Simulation summary

We ran transition-state theory on rev-vdW-DF2//r²SCAN+rVV10 on the reaction O-H* + SiH(NMe2)3 → O-Si(NMe2)3* + H2 (SiH(NMe2)3 = tris(dimethylamino)silane) on amorphous SiO2 with 4.1×10¹⁴ OH/cm² (1.45 nm² supercell, gas pressure 10 Pa) (remark: this method missed its lab check on sticking probabilities; one patch of a glass that a learned potential made; the slab has a lower form; with estimated vibrations) and found that its log10 of the rate constant of the reaction from the adsorbed state in s⁻¹ (250 °C) is -1.9.